Crystal	Case	Functional	Remark	Result
amorphous indium-gallium oxide (1:2 In:Ga)	Ga atom (bonded to 5 O; 3.41 Å from the defect) at interstitial H (charge -1; as H on metal; nearest metals Ga at 1.7 Å, In at 1.9 Å, In at 2.4 Å, Ga at 2.9 Å and Ga at 3.4 Å)	r²SCAN	such values missed their lab check; a learned potential made the glass; usually not the lowest form at this charge	quadrupole coupling C_Q of ⁷¹Ga 17.2 MHz; field-gradient asymmetry η 0.48
am-Ga2O3	Ga atom (bonded to 4 O; 3.01 Å from the defect) at interstitial H (charge +1; as a hydroxyl; nearest metals Ga at 2.3 Å, Ga at 2.4 Å, Ga at 2.7 Å, Ga at 2.7 Å and Ga at 3.0 Å)	r²SCAN	such values missed their lab check; a learned potential made the glass	quadrupole coupling C_Q of ⁷¹Ga 12.2 MHz; field-gradient asymmetry η 0.77
amorphous Ga-Zn oxide (Ga:Zn = 5:1)	Ga atom (bonded to 4 O; to 5 O without the defect; 1.82 Å from the defect) at an O vacancy (charge +2; the missing O was bonded to 3 Ga; nearest metals Ga at 1.8 Å, Ga at 2.4 Å, Ga at 2.6 Å, Ga at 2.9 Å and Ga at 3.3 Å)	LAK on r²SCAN geometries	such values missed their lab check; a learned potential made the glass; includes a lasting rearrangement of the glass; the sign means little, as η is near 1	quadrupole coupling C_Q of ⁷¹Ga 10.7 MHz
amorphous gallium-zinc oxide (2:1 Ga:Zn)	Ga atom (with a share of the trapped electrons; neighbours O at 1.86, 1.88 and 2.03 Å; nearest metal Ga at 2.72 Å; 1.51 Å from the defect) at an O vacancy (charge 0; the missing O was bonded to 2 Ga and 1 Zn; nearest metals Ga at 1.5 Å, Ga at 1.7 Å, Zn at 2.6 Å, Zn at 3.2 Å and Ga at 3.6 Å)	LAK on r²SCAN geometries	such values missed their lab check; a learned potential made the glass	quadrupole coupling C_Q of ⁷¹Ga 20.3 MHz; field-gradient asymmetry η 0.62
amorphous In-Ga oxide (In:Ga = 1:5)	Ga atom (bonded to 6 O; 2.67 Å from the defect) at interstitial H (charge +1; as a hydroxyl; nearest metals Ga at 2.5 Å, In at 2.6 Å, Ga at 2.6 Å, In at 2.6 Å and Ga at 2.7 Å)	HSE06 on r²SCAN geometries	such values missed their lab check; a learned potential made the glass	quadrupole coupling C_Q of ⁷¹Ga 9.2 MHz
amorphous mixed oxide of indium, gallium and zinc in the atomic proportions 1:4:1	Ga atom (bonded to 4 O; 3.37 Å from the defect) at an O vacancy (charge +2; the missing O was bonded to 3 Ga; nearest metals Ga at 2.4 Å, Ga at 2.8 Å, Ga at 2.9 Å, Ga at 3.2 Å and Ga at 3.3 Å)	LAK on r²SCAN geometries	such values missed their lab check; a learned potential made the glass; includes a lasting rearrangement of the glass	quadrupole coupling C_Q of ⁷¹Ga 21.8 MHz
amorphous mixed oxide of indium, gallium and zinc in the atomic proportions 2:3:1	Ga atom (bonded to 4 O; 2.58 Å from the defect) at an O vacancy (charge +2; the missing O was bonded to 1 In and 2 Ga; nearest metals In at 1.9 Å, Ga at 2.5 Å, Ga at 2.6 Å, Ga at 3.0 Å and Ga at 3.3 Å)	LAK on r²SCAN geometries	such values missed their lab check; a learned potential made the glass	quadrupole coupling C_Q of ⁷¹Ga 13.7 MHz
amorphous mixed oxide of indium, gallium and zinc in the atomic proportions 1:2:1	Ga atom (bonded to 4 O; 3.65 Å from the defect) at an O vacancy (charge +2; the missing O was bonded to 2 Ga and 1 Zn; nearest metals Ga at 1.9 Å, Zn at 2.3 Å, Ga at 2.6 Å, Zn at 3.2 Å and Zn at 3.2 Å)	r²SCAN	such values missed their lab check; a learned potential made the glass	quadrupole coupling C_Q of ⁷¹Ga 35.4 MHz; field-gradient asymmetry η 0.41
amorphous gallium-zinc oxide (1:1 Ga:Zn)	Ga atom (bonded to 5 O at 1.83 to 2.12 Å), defect-free, melt-quenched sample 3	LAK on r²SCAN geometries	such values missed their lab check; a learned potential made the glass	quadrupole coupling C_Q of ⁷¹Ga 14.3 MHz
amorphous In-Ga-Zn oxide (In:Ga:Zn = 1:3:6)	Ga atom (bonded to 4 O; 3.34 Å from the defect) at an O vacancy (charge +2; the missing O was bonded to 1 In and 3 Zn; nearest metals Zn at 2.0 Å, Zn at 2.0 Å, In at 2.4 Å, Zn at 2.5 Å and Zn at 2.9 Å)	LAK on r²SCAN geometries	such values missed their lab check; a learned potential made the glass	quadrupole coupling C_Q of ⁷¹Ga -16.2 MHz